AlCl3 adsorbed on Mo(110); detailed balance with unit sticking on optB88-vdW//rev-vdW-DF2 (remark: the same calculation in rev-vdW-DF2 missed its lab check on binding energies; some starts fell apart, so it may be short-lived); log10 of the thermal desorption rate constant k_des in s⁻¹ at 200 °C: -8.9; log10 of the thermal desorption rate constant k_des in s⁻¹ at 300 °C: -4.6; log10 of the thermal desorption rate constant k_des in s⁻¹ at 400 °C: -1.6
EtCpH(ads) on Ru(10-15), EtCpH: 1-ethylcyclopentadiene; detailed balance with unit sticking on RPBE//rev-vdW-DF2 (remark: the same calculation in rev-vdW-DF2 missed its lab check on binding energies); log10 of the thermal desorption rate constant k_des in s⁻¹ at 200 °C: 4.5; log10 of the thermal desorption rate constant k_des in s⁻¹ at 300 °C: 6.9; log10 of the thermal desorption rate constant k_des in s⁻¹ at 400 °C: 8.6
H2 adsorbed on Ni/Si-terminated NiSi(111); detailed balance with unit sticking on optB88-vdW//rev-vdW-DF2 (remark: the same calculation in rev-vdW-DF2 missed its lab check on binding energies); log10 of the thermal desorption rate constant k_des in s⁻¹ at 200 °C: 10.8; log10 of the thermal desorption rate constant k_des in s⁻¹ at 300 °C: 10.7; log10 of the thermal desorption rate constant k_des in s⁻¹ at 400 °C: 10.7
SiCl2/Rh(111) adsorption system; detailed balance with unit sticking on r2SCAN+rVV10//rev-vdW-DF2 (remark: the same calculation in rev-vdW-DF2 missed its lab check on binding energies; the slab's lower magnetic state isn't used); log10 of the thermal desorption rate constant k_des in s⁻¹ at 200 °C: -24.8; log10 of the thermal desorption rate constant k_des in s⁻¹ at 300 °C: -17.6; log10 of the thermal desorption rate constant k_des in s⁻¹ at 400 °C: -12.5
SiH4 adsorbed on Si-terminated IrSi(011) (axes b < a < c); detailed balance with unit sticking on r2SCAN+rVV10//rev-vdW-DF2 (remark: the same calculation in rev-vdW-DF2 missed its lab check on binding energies; some starts fell apart, so it may be short-lived); log10 of the thermal desorption rate constant k_des in s⁻¹ at 200 °C: 11.2; log10 of the thermal desorption rate constant k_des in s⁻¹ at 300 °C: 11.5; log10 of the thermal desorption rate constant k_des in s⁻¹ at 400 °C: 11.7
adsorbed Al(CH3)3 on Al/Sc-terminated Al3Sc(111); detailed balance with unit sticking on optB88-vdW//rev-vdW-DF2 (remark: the same calculation in rev-vdW-DF2 missed its lab check on binding energies); log10 of the thermal desorption rate constant k_des in s⁻¹ at 200 °C: 6.4; log10 of the thermal desorption rate constant k_des in s⁻¹ at 300 °C: 8.3; log10 of the thermal desorption rate constant k_des in s⁻¹ at 400 °C: 9.6
Cu(111)-adsorbed Si(CH3)3(OC(CH3)(CHC(CH3)(O))); detailed balance with unit sticking on optB88-vdW//rev-vdW-DF2 (remark: the same calculation in rev-vdW-DF2 missed its lab check on binding energies); log10 of the thermal desorption rate constant k_des in s⁻¹ at 200 °C: 6.1; log10 of the thermal desorption rate constant k_des in s⁻¹ at 300 °C: 8.3; log10 of the thermal desorption rate constant k_des in s⁻¹ at 400 °C: 9.8
adsorbed CH3 on Al/Ir-terminated IrAl(110); detailed balance with unit sticking on optB88-vdW//rev-vdW-DF2 (remark: the same calculation in rev-vdW-DF2 missed its lab check on binding energies); log10 of the thermal desorption rate constant k_des in s⁻¹ at 200 °C: -4.3; log10 of the thermal desorption rate constant k_des in s⁻¹ at 300 °C: -0.9; log10 of the thermal desorption rate constant k_des in s⁻¹ at 400 °C: 1.5